{"compound": "5 ML film of MoSe2 with layer sequence (AbA)(BcB)(CaC)(AbA)(BcB)", "system": "stacking written from the bottom layer up, anion sites capitalized", "method": "optB86b-vdW", "remark": "not checked against measurements", "difference in mean electrostatic potential at the atomic sites (layer 2 minus layer 1, counted from the bottom) [mV]": -42.1, "difference in mean electrostatic potential at the atomic sites (layer 3 minus layer 2, counted from the bottom) [mV]": -52.4, "difference in mean electrostatic potential at the atomic sites (layer 4 minus layer 3, counted from the bottom) [mV]": -52.6, "difference in mean electrostatic potential at the atomic sites (layer 5 minus layer 4, counted from the bottom) [mV]": -60.1}
{"compound": "5-layer stack of WS2 in AbA BcB CbC BcB CbC stacking", "system": "stacking written from the bottom layer up, anion sites capitalized", "method": "optB86b-vdW", "remark": "not checked against measurements", "difference in mean electrostatic potential at the atomic sites (layer 2 minus layer 1, counted from the bottom) [mV]": -49.8, "difference in mean electrostatic potential at the atomic sites (layer 3 minus layer 2, counted from the bottom) [mV]": -0.8, "difference in mean electrostatic potential at the atomic sites (layer 4 minus layer 3, counted from the bottom) [mV]": -0.1, "difference in mean electrostatic potential at the atomic sites (layer 5 minus layer 4, counted from the bottom) [mV]": -7.2}
{"compound": "4-layer WSe2 with AbA BcB CaC AcA stacking", "system": "stacking written from the bottom layer up, anion sites capitalized", "method": "r2SCAN+rVV10", "remark": "not checked against measurements", "difference in mean electrostatic potential at the atomic sites (layer 2 minus layer 1, counted from the bottom) [mV]": -40.3, "2D electron density gained by layer 2 from layer 1 beneath it [×10¹² cm⁻²]": 1.34, "difference in mean electrostatic potential at the atomic sites (layer 3 minus layer 2, counted from the bottom) [mV]": -48.1, "2D electron density gained by layer 3 from layer 2 beneath it [×10¹² cm⁻²]": 1.44, "difference in mean electrostatic potential at the atomic sites (layer 4 minus layer 3, counted from the bottom) [mV]": -7.9, "2D electron density gained by layer 4 from layer 3 beneath it [×10¹² cm⁻²]": 0.08}
{"compound": "van der Waals stack of 4 MoS2 layers ordered AbA, BcB, CaC, AbA from the bottom up", "system": "stacking written from the bottom layer up, anion sites capitalized", "method": "r2SCAN+rVV10", "remark": "not checked against measurements", "difference in mean electrostatic potential at the atomic sites (layer 2 minus layer 1, counted from the bottom) [mV]": -46.9, "2D electron density gained by layer 2 from layer 1 beneath it [×10¹² cm⁻²]": 1.68, "difference in mean electrostatic potential at the atomic sites (layer 3 minus layer 2, counted from the bottom) [mV]": -56.2, "2D electron density gained by layer 3 from layer 2 beneath it [×10¹² cm⁻²]": 1.76, "difference in mean electrostatic potential at the atomic sites (layer 4 minus layer 3, counted from the bottom) [mV]": -62.4, "2D electron density gained by layer 4 from layer 3 beneath it [×10¹² cm⁻²]": 1.78}
{"compound": "4-layer stack of InSe in AbbA BccB CbbC BaaB stacking", "system": "stacking written from the bottom layer up, anion sites capitalized", "method": "r2SCAN+rVV10", "remark": "not checked against measurements", "difference in mean electrostatic potential at the atomic sites (layer 2 minus layer 1, counted from the bottom) [mV]": 11.7, "2D electron density gained by layer 2 from layer 1 beneath it [×10¹² cm⁻²]": 0.22, "difference in mean electrostatic potential at the atomic sites (layer 3 minus layer 2, counted from the bottom) [mV]": 1.2, "2D electron density gained by layer 3 from layer 2 beneath it [×10¹² cm⁻²]": -0.04, "difference in mean electrostatic potential at the atomic sites (layer 4 minus layer 3, counted from the bottom) [mV]": -15.0, "2D electron density gained by layer 4 from layer 3 beneath it [×10¹² cm⁻²]": 0.42}
{"compound": "a 3-layer stack of MoSi2N4 in AbBcBbA CaAbAaC AbBcBbA stacking", "system": "sites lettered from the bottom, anions in capitals", "method": "rev-vdW-DF2 with spin-orbit coupling", "remark": "not checked against measurements", "difference in mean electrostatic potential at the atomic sites (layer 2 minus layer 1, counted from the bottom) [mV]": -128.4, "difference in mean electrostatic potential at the atomic sites (layer 3 minus layer 2, counted from the bottom) [mV]": 128.4}
{"compound": "stack of α-In2Se3-type In2S3 (fourfold side down), α-In2Se3-type In2S3 (fourfold side down) and α-In2Se3-type In2S3 (fourfold side up) (bottom to top) in AbBcA BcCaB CbAaC stacking", "system": "stacking written from the bottom layer up, anion sites capitalized", "method": "rev-vdW-DF2", "remark": "not checked against measurements; rough, as the gap is nearly or fully closed", "difference in mean electrostatic potential at the atomic sites (layer 2 minus layer 1, counted from the bottom) [mV]": -1126.1, "difference in mean electrostatic potential at the atomic sites (layer 3 minus layer 2, counted from the bottom) [mV]": 96.3}
{"compound": "a 5-layer stack of BN in Ab Ba Ac Ba Ab stacking", "system": "sites lettered from the bottom, anions in capitals", "method": "LDA", "remark": "not checked against measurements", "difference in mean electrostatic potential at the atomic sites (layer 2 minus layer 1, counted from the bottom) [mV]": 19.6, "difference in mean electrostatic potential at the atomic sites (layer 3 minus layer 2, counted from the bottom) [mV]": 139.1, "difference in mean electrostatic potential at the atomic sites (layer 4 minus layer 3, counted from the bottom) [mV]": -139.1, "difference in mean electrostatic potential at the atomic sites (layer 5 minus layer 4, counted from the bottom) [mV]": -19.6}
{"compound": "4-layer stack of H-MoTe2 in AbA BaB AcA CaC stacking", "system": "stacking written from the bottom layer up, anion sites capitalized", "method": "r2SCAN+rVV10", "remark": "not checked against measurements", "difference in mean electrostatic potential at the atomic sites (layer 2 minus layer 1, counted from the bottom) [mV]": 5.4, "2D electron density gained by layer 2 from layer 1 beneath it [×10¹² cm⁻²]": -0.09, "difference in mean electrostatic potential at the atomic sites (layer 3 minus layer 2, counted from the bottom) [mV]": -50.0, "2D electron density gained by layer 3 from layer 2 beneath it [×10¹² cm⁻²]": 1.59, "difference in mean electrostatic potential at the atomic sites (layer 4 minus layer 3, counted from the bottom) [mV]": -7.8, "2D electron density gained by layer 4 from layer 3 beneath it [×10¹² cm⁻²]": 0.11}
{"compound": "a 3-layer stack of GaSe in AbbA BccB AbbA stacking", "system": "sites lettered from the bottom, anions in capitals", "method": "optB86b-vdW", "remark": "not checked against measurements", "difference in mean electrostatic potential at the atomic sites (layer 2 minus layer 1, counted from the bottom) [mV]": -14.9, "difference in mean electrostatic potential at the atomic sites (layer 3 minus layer 2, counted from the bottom) [mV]": 14.9}
{"compound": "3-layer stack of WSi2N4 in AbBcBbA BcCaCcB CaAbAaC stacking", "system": "stacking written from the bottom layer up, anion sites capitalized", "method": "rev-vdW-DF2 with spin-orbit coupling", "remark": "not checked against measurements", "difference in mean electrostatic potential at the atomic sites (layer 2 minus layer 1, counted from the bottom) [mV]": 140.5, "difference in mean electrostatic potential at the atomic sites (layer 3 minus layer 2, counted from the bottom) [mV]": 135.6}
{"compound": "stack of α-In2Se3 (fourfold side up), α-In2Se3 (fourfold side down) and α-In2Se3 (fourfold side down) (bottom to top) in AcBbA BaAcB AbBcA stacking", "system": "stacking written from the bottom layer up, anion sites capitalized", "method": "optB86b-vdW", "remark": "not checked against measurements; rough, as the gap is nearly or fully closed", "difference in mean electrostatic potential at the atomic sites (layer 2 minus layer 1, counted from the bottom) [mV]": 167.5, "difference in mean electrostatic potential at the atomic sites (layer 3 minus layer 2, counted from the bottom) [mV]": -774.7}